{"formula": "InZn₂CuSe₄", "sg": "I4̄", "xc": "hybrid DFT (HSE06)", "calculated E_g (direct) [eV]": 1.40}
{"formula": "InAgTe₂", "sg": "Pmc2₁", "xc": "r2SCAN+rVV10", "calculated E_g (direct) [eV]": 0.35, "experiment": "InAgTe2 (I-42d): smallest direct gap = 1.12 eV (300 K, absorption)"}
{"formula": "RaSe", "sg": "Cmcm", "xc": "hybrid DFT (HSE06)", "calculated E_g (direct) [eV]": 2.90}
{"formula": "Ni2P3S", "sg": "P-1", "xc": "hybrid DFT (HSE06)", "calculated E_g (direct) [eV]": 1.50}
{"formula": "Li₂NaAsS₄", "sg": "Pna2₁", "xc": "DFT (r2SCAN)", "calculated E_g (direct) [eV]": 2.69}
{"formula": "Na2SrZnSb2", "sg": "Pmn21", "xc": "hybrid DFT (HSE06)", "calculated E_g (direct) [eV]": 1.01}
{"formula": "BaSe₂H₂", "sg": "Pnma", "xc": "hybrid DFT (HSE06)", "calculated E_g (direct) [eV]": 3.90}
{"formula": "LiBiS2", "sg": "I41/amd", "xc": "hybrid DFT (HSE06)", "calculated E_g (direct) [eV]": 1.19}